Calculated properties

PET-MAD-S 1.6 (machine-learned potential) gives SiC3 [#5] an alloy formation energy referenced to the P43212 phases of silicon and carbon of 201.5 meV/atom.